compound; case; method; remark; core-level Hf 4f7/2 binding-energy shift (relative to the substrate's own line) [eV]
HfO₂(1̄11) (monoclinic, clean surface); "surface Hf atom (bonded to 6 O, and to F of the adsorbate; 0.9 Å below the adsorbate-free surface's top heavy atom; one of 2 alike) beside intact adsorbed octafluorocyclobutane, surface coverage 0.76 nm⁻²"; HSE06 ΔSCF on r2SCAN+rVV10 geometries; "its lab check passed, but had no case like this; less sure for a transition metal in a compound"; -0.02